Simulation summary

Within r2SCAN+rVV10, WMo2VSe8 (space group #187) (under biaxial strain of +1.5% in the (0001) plane, other dimensions fixed) is found to have a theoretical VBM–CBM gap of 0.00 eV.

GePt3S4 (space group #47) was studied in DFT-LDA, where its V/N equals 18.8 Å3/atom.